## SrNi2Sb2 (P4/nmm), neutral Ni vacancy (5-fold site), 30-atom cell
DFT (r2SCAN) results
mean outward relaxation of the nearest neighbours around the defect: 0.062 angstrom
largest atomic shift in the host crystal: 0.191 angstrom

## Ta5Mo4Co(110) slab (P4/mmm), slab thickness = 6.8 Å
DFT (r2SCAN) results
average nearest-neighbor distance ⟨dNN⟩: 2.689 angstrom
vertical distance between the film's topmost and bottommost nuclei: 4.557 angstrom
min. internuclear distance: 2.516 angstrom

## Au2InSn(100) slab (Pmmn), slab thickness = 4.2 Å
hybrid DFT (HSE06) results
remark: doubtful
electron work function: 4.17 eV

## BaCu2Te2(010) slab (Pnma), slab thickness = 8.8 Å
hybrid DFT (HSE06) results
calculated smallest valence-to-conduction band gap at the same k-point: 1.954 eV

## Sc3SiC (Pm-3m), indium-on-silicon substitution, x_In = 25%
DFT (PBEsol) results
mean density of states in a window of roughly ±0.4 eV centred on EF: 0.360 states/eV per atom

## Ba2Mg17 (R-3m)
hybrid DFT (HSE06) results
mean density of states in a window of roughly ±0.4 eV centred on EF: 0.457 states/eV per atom

## Zr8Zn4In3Ga (Immm)
DFT (PBEsol) results
average distance between Ga and its 12 nearest neighbours: 2.970 angstrom

## Zn5Cd3Te8 (P1)
hybrid DFT (HSE06) results
remark: doubtful: it includes the strain energy of another functional's geometry
enthalpy of mixing ΔH_mix from the I4/m end members ZnTe and CdTe: 9.849 meV/atom

## Y2CoMnO6(010) slab (P2_1/c), slab thickness = 5.6 Å
DFT (PBEsol) results
mean density of states in a window of roughly ±0.2 eV centred on EF: 0.436 states/eV per atom
spin polarization near EF: -86.33 %
maximum local spin moment: 2.980 Bohr magnetons

## WMo2Se3Te3, neutral Se-on-Te antisite (next to 2 Mo and 1 W) in a sheet, 27-atom cell, from the pure elements
DFT-LDA results
remark: doubtful: it includes the strain energy of another functional's geometry
E_form: -0.64 eV

## VGaO3 (Cmcm)
DFT (PBEsol) results
remark: not the ground state
polycrystalline P-wave velocity: 7.495 km s⁻¹
S-wave velocity of the polycrystalline material: 3.821 km s⁻¹
Debye temperature from elastic constants: 591.9 K

## Sn2Si3 (Cm), indium-on-tin substitution (site 1 of 4), 1 of 12 replaced
vdW-DF3-opt2 results
remark: doubtful: it includes the strain energy of another functional's geometry
ΔE_sub: 0.27 eV